Ba3PbO4 (No. 38) was studied in HSE06 hybrid DFT, where its formation energy per atom equals -2.25 eV per atom.

Cs2MgBr2Cl2 (No. 139) was studied in r2SCAN meta-GGA, where its formation energy per atom equals -2.17 eV per atom.

Within HSE06 hybrid DFT, Li2MnGeSe4 (No. 121) is found to have a formation energy per atom of -0.94 eV per atom.

Within HSE06 hybrid DFT, Pt3ZnPbSb (P1) (remark: doubtful: it includes the strain energy of another functional's geometry) is found to have a formation energy per atom of -0.49 eV per atom.

Within DFT (PBEsol), H8As2ClF (No. 216) is found to have a formation energy per atom of -0.20 eV per atom.

Ti5Ag3 (No. 123) was studied in r2SCAN meta-GGA, where its formation energy per atom equals -0.02 eV per atom.

Y3PdNiCuIn3 (No. 174) was studied in HSE06 hybrid DFT, where its formation energy per atom equals -0.71 eV per atom.

Within AM05, TiCuNiGa (No. 216) is found to have a formation energy per atom of -0.45 eV per atom.

ScIn3C3 (No. 194) was studied in DFT (PBEsol), where its formation energy per atom equals 0.52 eV per atom.

Within DFT (PBEsol), Y3Ni4Ge4 (No. 71) is found to have a formation energy per atom of -0.79 eV per atom.

Within SCAN+rVV10, La2PdPtGa2N2 (P21/m) (remark: doubtful: it includes the strain energy of another functional's geometry) is found to have a formation energy per atom of -1.19 eV per atom.

Within PET-OMat-S (machine-learned potential), La4AsSe3 (No. 166) is found to have a formation energy per atom of -1.91 eV per atom.

YTiTaO6 (No. 163) was studied in SevenNet-l3i5 (machine-learned potential), where its formation energy per atom equals -3.17 eV per atom.

Within HSE06 hybrid DFT, Fe2Mn2Pd3 (No. 160) (remark: not the ground state; doubtful: it includes the strain energy of another functional's geometry) is found to have a formation energy per atom of -0.16 eV per atom.

Within DFT (PBEsol), Hf3Nb2O10 (No. 166) is found to have a formation energy per atom of -3.13 eV per atom.

Within SOGGA, Cu4Zn5 (No. 139) (remark: doubtful: it includes the strain energy of another functional's geometry) is found to have a formation energy per atom of -0.08 eV per atom.